Computed values

- gaseous NCl2, name: nitrogen dichloride: B2GP-PLYP-D3(BJ)//ωB97X-D3(BJ) (remark: not checked against measurements) vertical IP 10.16 eV, adiabatic ionization energy 10.00 eV, E(neutral) − E(anion) with both at the neutral equilibrium geometry 1.59 eV, adiabatic electron affinity for forming the anion as weakly bound fragments 2.15 eV, vertical detachment energy (VDE) of the anion as a loosely bound fragment complex 4.03 eV
- gaseous SnH3(iPr), name: trihydrido(isopropyl)tin: ωB97M-V//ωB97X-D3(BJ) (remark: not checked against measurements) vertical IP 9.50 eV, IP_ad (cation is a complex of weakly interacting fragments) 8.34 eV
- gaseous Ge(SH)3, name: tris(sulfanyl)germanium: PBE0-D3(BJ)//ωB97X-D3(BJ) (remark: not checked against measurements) vertical IP 7.99 eV, adiabatic ionization energy 7.04 eV, E(neutral) − E(anion) with both at the neutral equilibrium geometry 1.94 eV, adiabatic EA 2.74 eV, VDE of the anion 3.41 eV
- gaseous CuCl(OH2), name: aquachlorocopper: ωB97M-V//ωB97X-D3(BJ) (remark: not checked against measurements; unsure, as CCSD(T) disagrees; the double hybrid and the other functionals disagree) vertical IP 9.13 eV
- gaseous SiF3(NH3), name: amminetrifluorosilicon: PBE0-D3(BJ)//ωB97X-D3(BJ) (remark: not checked against measurements) vertical IP 8.29 eV, adiabatic ionization energy 5.60 eV, E(neutral) − E(anion) with both at the neutral equilibrium geometry 0.58 eV, adiabatic electron affinity for forming the anion as weakly bound fragments 2.07 eV, vertical detachment energy (VDE) of the anion as a loosely bound fragment complex 3.39 eV
- gaseous MoCl3(NMe2), name: trichloro(dimethylamido)molybdenum: B2GP-PLYP-D3(BJ)//ωB97X-D3(BJ) (remark: not checked against measurements; spin-contaminated) vertical IP 7.92 eV, adiabatic ionization energy 7.48 eV
- gaseous ScI2, name: scandium diiodide: PBE0-D3(BJ)//ωB97X-D3(BJ) (remark: not checked against measurements) vertical IP 7.32 eV, adiabatic ionization energy 6.95 eV, adiabatic EA 1.63 eV
- gaseous Ru(CO)2(N2), name: dicarbonyl(dinitrogen)ruthenium: B2GP-PLYP-D3(BJ)//ωB97X-D3(BJ) (remark: not checked against measurements) vertical IP 7.69 eV, adiabatic ionization energy 7.65 eV, E(neutral) − E(anion) with both at the neutral equilibrium geometry 1.38 eV, adiabatic EA 1.68 eV, VDE of the anion 1.89 eV